Crystal & Space group & System & Theory & Remark & Result \\
\hline
Si0.5Ge0.5 (100) (2×1) dimer-reconstructed surface, one H per dimer atom, partly F-substituted (1.6 F/nm² in place of H) & - & recoil ejection of SiF from the surface, single-trajectory result for a 7.872 eV outward normal recoil of the whole SiF group, 1 Si-Si and 2 Si-Ge bonds to the surface, Si 1.55 Å below the highest atom, 1.22 nm² cell at 0 K & r²SCAN molecular dynamics & - & change in SiF height from 0 to 10.3 fs 0.57 angstrom; change in SiF height from 0 to 19.3 fs 1.01 angstrom; change in SiF height from 0 to 32.8 fs 1.54 angstrom; change in SiF height from 0 to 47.8 fs 2.04 angstrom; change in SiF height from 0 to 64.3 fs 2.52 angstrom; change in SiF height from 0 to 83.8 fs 3.01 angstrom \\
Ta2C & No. 164 & vacancy-mediated Na diffusion, occupying the Ta lattice site, associated with a missing Ta atom & PBEsol on r²SCAN geometries & the same calculation in r2SCAN missed its lab check & Ea for diffusion at constant cv 2.67 eV \\
α-MoO3 & Pnma & interstitial Cu & r²SCAN+rVV10 with HSE06 band edges & a lower state may be missing; less sure for a partly filled d or f shell; the host's gap is unsure & triple donor level (3+/2+) above Ev 0.46 eV; triple donor level (3+/2+) below Ec 2.79 eV; double donor level (2+/1+) above Ev 1.85 eV; double donor level (2+/1+) below Ec 1.40 eV \\
otherwise clean 2×1-reconstructed Ge(001) under an in-plane strain of −1.5% & - & reaction SiH2Cl* → SiH2* + Cl* (decomposition of an adsorbed fragment; the group's Cl moves to a surface Ge atom that is three or more bonds from its site, and its Si atom bonds to a surface Ge atom that is two bonds from its site) at the two atoms of one dimer (Ge-SiH2Cl and Ge-Cl), 2.48 nm² simulation cell & HSE06-D3(BJ)//r²SCAN+rVV10 & r2SCAN+rVV10 missed its lab check on barriers; a state with two lone dangling bonds may have a lower, spin-polarized form; the reference surface relaxed to a lower form & activation energy 1.22 eV; reverse reaction barrier 0.73 eV \\
SiO2(101) (α-cristobalite, single SiOH: 4.9 nm⁻²) & - & Si atom (in H5N2Si; bonded to 2 H and N, and to O of the surface) of the adsorbed product of the step O-SiH3* + N2H4 → O-SiH2(NHNH2)* + H2 (earlier: SiH3(NiPr2) binds at O-H and loses NiPr2 as HNiPr2), adsorbed at a surface density of 0.61 × 10¹⁴ per cm² & PBEsol ΔSCF on r²SCAN+rVV10 geometries & not checked against measurements; the product may have lower forms & ΔBE(Si 2p3/2) vs. Si bonded to 3 H and N in SiH3(NiPr2)(g) 0.92 eV \\
Hf0.75Zr0.25O2:Gd (12.5 cat%) in the monoclinic P21/c phase with compensating V_O on 3.12% of sites & - & 0 GPa, Hf21Zr7Gd4O62 quasirandom supercell, single configuration & DFT-HSE06 & not checked against measurements & tr(ε∞)/3 4.23 \\
Si & Fd-3m & interstitial Li at the Lomer edge dislocation, Burgers vector 1/2⟨110⟩, line along ⟨110⟩, glide plane (001), core structure: 5/7 ring, one defect per 15.4 Å of line & HSE06 on r²SCAN geometries & the same calculation in r2SCAN missed its lab check; the crystal between the cell's cores is strongly sheared & defect–dislocation interaction energy at defect charge q = +1, with attraction counted as positive 0.37 eV \\
InSb (F-43m) with S on 3.12% of the Sb sites (4.5×10²⁰ cm⁻³) & - & periodic array of neutral dopants, at the undoped r2SCAN+rVV10 lattice, no spin-orbit coupling & TASK on r²SCAN geometries & not checked against measurements & EF relative to the CB edge (undoped host, rigid bands, equal number of added electrons) 0.994 eV; DOS at the Fermi level in the rigid-band approximation (undoped host, same electron density) 2.8e+21 per eV per cm³ \\
amorphous In-Ga-Zn-O (In:Ga:Zn = 2:1:2) & - & Zn atom (bonded to 4 O; 3.74 Å from the defect) at an O vacancy with one H 2.2 Å away (charge -1; as H on metal; the missing O was bonded to 3 In and 1 Ga; the metals nearest to the vacant site are Ga at 1.6 Å, In at 2.2 Å, In at 2.5 Å, In at 2.5 Å and Ga at 3.4 Å) & DFT-r2SCAN & not checked against measurements; a learned potential made the glass; it may ionize in a larger cell; metals trap two of the electrons, and in HSE06 such forms are almost never as stable as charge +1; without the cell's charged background, about 0.2 eV higher per unit of positive charge; with the core hole its sign may differ & initial-state Zn 1s core-level binding energy shift relative to the Zn average in the defect-free film -0.05 eV; initial-state chemical shift of the Zn 1s XPS binding energy from the same atom's defect-free value -0.01 eV \\
amorphous In-Ga-Zn oxide (In:Ga:Zn = 3:2:1) & - & O atom (bonded to 3 In and 1 Ga; 2.59 Å from the defect) at an O vacancy (charge +2; the missing O was bonded to 1 In, 2 Ga and 1 Zn; nearest metals In at 2.3 Å, Ga at 2.3 Å, Ga at 2.4 Å, Zn at 2.9 Å and Ga at 3.0 Å) & HSE06 on r²SCAN geometries & such values missed their lab check; a learned potential made the glass & ¹⁷O NMR quadrupolar coupling parameter C_Q -2.18 MHz \\
reaction Al(dmap)Cl2* → AlCl2* + dmap* on Al/Cu-terminated θ-CuAl2(101) & - & dmap: 1-dimethylamino-2-propoxide & harmonic transition-state theory on r²SCAN+rVV10//rev-vdW-DF2 & the same calculation in rev-vdW-DF2 missed its lab check on barriers & log10 k_fwd (s⁻¹) at 200 °C -2.3; log10 k_fwd (s⁻¹) at 300 °C 0.5; log10 k_fwd (s⁻¹) at 400 °C 2.5; 300 °C reverse rate constant per site at unit coverages, log10(k/s⁻¹) 6.5; log10 of the reactive uptake coefficient per gas-surface collision at T = 300 °C -0.9 \\
CF2O* → CFO* + F* on Ir(100) & - & - & r²SCAN+rVV10//rev-vdW-DF2 & the same calculation in rev-vdW-DF2 missed its lab check & forward barrier Ea,fwd, referenced to the adsorbed reactant 0.03 eV; Ea,app (from the gas-phase reactant) -0.86 eV \\